Calculated properties

ordered Sc<sub>0.5</sub>Ga<sub>0.5</sub>N (11-20) (P3m1, No. 156) (8.4 Å thick) was studied in HSE06, where its computed bandgap equals 2.91 eV. ordered LiBr<sub>0.25</sub>Cl<sub>0.75</sub> (Pm-3m, No. 221) was studied in GW (G₀W₀@PBE), where its computed bandgap equals 8.51 eV. MgSnO<sub>2</sub> (010) (P2<sub>1</sub>/m, No. 11) (7.0 Å thick) was studied in PBE0@PBE, where its computed bandgap equals 3.47 eV. The (110) surface of Zn3SO2 (Cmc21) (5.1 Å film) was studied in rev-vdW-DF2, where its computed bandgap equals 1.95 eV. Within r2SCAN+rVV10, a (001) slab of HfNi<sub>4</sub>As<sub>2</sub> (around 8 Å in thickness, indices relative to the ordered structure's axes, outermost Ni exchanged for Co) is found to have a computed bandgap of 0.00 eV. Within HSE06@PBE, GaP<sub>3</sub>O<sub>9</sub> (Cc, No. 9) is found to have a computed bandgap of 6.77 eV. Within GW (G₀W₀@PBE), Rb2KNaS6 (Cm) is found to have a computed bandgap of 2.99 eV. In<sub>3</sub>Ga<sub>2</sub>Al<sub>3</sub>N<sub>8</sub> (Cm, No. 8) was studied in HSEsol, where its computed bandgap equals 2.06 eV.